Computed values

formula & case & functional & remark & ΔE$_{bulk}$ of the parent phase relative to the m-phase (P21/c) [meV per cation] \\
\hline
free-standing (110) slab of tetragonal (P42/nmc) HfO$_2$ with 2 cation layers & indices w.r.t. 3.6×3.6×5.2 Å cell, O swapped for 2 F on both sides, 2× per side per 26 Å² & HSE06 on r2SCAN+rVV10 geometries & not checked against measurements & 154.7 \\
substrate-free film comprising 5 (111) cation planes of the cubic ZrO$_2$ crystal (P$\bar{4}$3m) & in-plane lattice relaxed, with areas as cut, bare, held to its symmetry & r2SCAN+rVV10 & not checked against measurements & 88.4 \\
a free-standing (011) film of 8 cation layers cut from polar orthorhombic (Pca21) Hf0.5Zr0.5O2 & polar axis c, Hf and Zr in alternate planes, with 1 × (O replaced by NH) on each face per 37 Å² cell, faces named by its polarization as cut & LDA on r2SCAN+rVV10 geometries & not checked against measurements & 43.3 \\